Computed values

Within r2SCAN molecular dynamics, one impact of a neutral 5 eV H atom on Si3N4 (amorphous, rearranged, with NH2 and NH) (incidence along the surface normal, impact parameter 1.12 Å with respect to N at 4.2 Å depth and 0.41 Å with respect to Si at 5.2 Å depth, surface temperature 0 K, depth counted downward from the top host atom) (remark: one trajectory, not a mean; a learned potential made the glass) is found to have a nearest-neighbor distance of the projectile at t = 0.3 fs of 2.87 angstrom, a nearest-neighbor distance of the projectile at t = 2.3 fs of 2.49 angstrom, a nearest-neighbor distance of the projectile at t = 4.4 fs of 2.23 angstrom, a nearest-neighbor distance of the projectile at t = 6.4 fs of 2.12 angstrom, a nearest-neighbor distance of the projectile at t = 8.4 fs of 2.21 angstrom and a nearest-neighbor distance of the projectile at t = 10.4 fs of 2.24 angstrom.
Within scalar-relativistic Hartree-Fock, an isolated neutral Kr–Ag atom pair (lowest-energy state found, with respect to the isolated atoms) (remark: not checked against measurements) is found to have a potential energy of interaction with the atoms 0.3 Å apart of 10199.4 eV, a potential energy of interaction with the atoms 0.35 Å apart of 6906.8 eV, a potential energy of interaction with the atoms 0.4 Å apart of 4910.6 eV, a potential energy of interaction with the atoms 0.45 Å apart of 3458.0 eV, a potential energy of interaction with the atoms 0.5 Å apart of 2483.8 eV and a potential energy of interaction with the atoms 0.6 Å apart of 1395.2 eV.
The hydrogen–germanium complex (H_{i}–Ge_{Si}) in diamond cubic Si (S = 1/2 center, net charge 0, symmetry ~C3v) was studied in HSE (remark: this charge is never the stable one; probably depends on the cell's size), where its total net spin on germanium atoms equals 0.16 electrons, its total net spin on hydrogen atoms equals 0.06 electrons and its total net spin on silicon atoms equals 0.78 electrons.
Within scalar-relativistic CCSD(T), an isolated neutral P–Ta atom pair (lowest-energy state found, with respect to the isolated atoms) (remark: not checked against measurements; lacks spin-orbit coupling, which matters here) is found to have a potential energy of interaction with the atoms 1.8 Å apart of -1.671 eV and a potential energy of interaction with the atoms 2 Å apart of -3.926 eV.
Within ωB97X-D3(BJ), the transition state of the gas-phase oxidative addition Rh(EtCp) + NH3 → RhH(EtCp)(NH2) (triplet PES) is found to have an abs(ν_imag) of 1081 cm^-1, a Hirshfeld charge of the first reactant fragment of 0.07 e and a spin density summed over the first reactant's atoms of 1.66.
Within GGA-PBEsol, the band of the bend of NH bonded to three Ga (12 modes per cell) on GaN(10-10), with one F on each top Ga and one H on each top N (cell area 1.0 nm²) is found to have an intensity-weighted band centre (harmonic) of 960 cm^-1.
the gas-phase dissociation Ru(PhEt)(chd) → Ru(PhEt) + chd (PhEt: ethylbenzene, chd: 1,3-cyclohexadiene) was studied in ωB97M-V//ωB97X-D3(BJ) (remark: not checked against measurements), where its 0 K bond dissociation energy equals 3.48 eV.
the reaction CCHCHCHCC* + O* → CCCHCHCC* + OH* on Mo(321) was studied in harmonic transition-state theory on r2SCAN+rVV10//rev-vdW-DF2 (remark: the same calculation in rev-vdW-DF2 missed its lab check on barriers), where its common logarithm of the rate constant of the forward reaction in s⁻¹ per site, at 200 °C and unit coverages equals -3.7, its common logarithm of the rate constant of the forward reaction in s⁻¹ per site, at 300 °C and unit coverages equals -0.7, its common logarithm of the rate constant of the forward reaction in s⁻¹ per site, at 400 °C and unit coverages equals 1.3 and its 300 °C reverse rate constant per site at unit coverages, log10(k/s⁻¹) equals 3.3.
A zinc atom occupying an arsenic lattice site (Zn_{As}) in As2Se3 (space group C2/m) (Wyckoff position 4i, 6-fold coordinated by Se at 2.68 Å on average, Δμi = 0 for all elements (elemental references)) was studied in rev-vdW-DF2 with HSE06 band edges (remark: not checked against measurements), where its defect formation energy with EF halfway between the VBM and CBM equals -0.61 eV and its stable charge state q at midgap EF equals -1 e.
Within optB88-vdW//rev-vdW-DF2, Ta(CH3C(CH2)(CH3)N)(N(CH3)2)3 adsorbed on Al-terminated Al3Ta(110) (remark: the same calculation in rev-vdW-DF2 missed its lab check; some starts fell apart, so it may be short-lived) is found to have an E_f (vs. Ta(s), CH4(g), NH3(g), H2(g)) of 4.76 eV.
single-layer Ga2Se3 with an α-In2Se3-type structure (-2% equibiaxial strain, relaxation seeded with a polar structure, top/bottom metal coordination 6/4) was studied in GGA-PBEsol (remark: not checked against measurements), where its cell parameter a equals 3.696 angstrom, its thickness between the outermost atomic planes equals 6.37 angstrom, its height of the middle anion above the metals' mean equals 0.368 Å, its out-of-plane 2D polarisation (positive upwards) equals -10.77 pC/m, its out-of-plane electrostatic potential difference Δφ, vacuum above minus below equals -1.217 V and its mean in-plane 2D stress (positive if tensile) equals -2.77 N/m.
Within ωB97M-V//ωB97X-D3(BJ), the loss of Cl⁻ from CClBr2 on gas-phase electron attachment to leave neutral CBr2 (remark: not checked against measurements) is found to have a thermochemical reaction threshold ΔE(0 K) of -0.62 eV.